[r2SCAN] LuNa3F6 in R3: total magnetic moment per atom = 0.00 μB per atom
[HSE06 with spin–orbit coupling] In0.125Ga0.875As0.625Sb0.375/Al0.5625Ga0.4375As0.375Sb0.625 on InP(001): E_c(Al0.5625Ga0.4375As0.375Sb0.625) - E_c(In0.125Ga0.875As0.625Sb0.375) = 0.693 eV, E_v(In0.125Ga0.875As0.625Sb0.375) - E_v(Al0.5625Ga0.4375As0.375Sb0.625) = 0.0799 eV, computed E_g(In0.125Ga0.875As0.625Sb0.375) = 0.596 eV, computed E_g(Al0.5625Ga0.4375As0.375Sb0.625) = 1.37 eV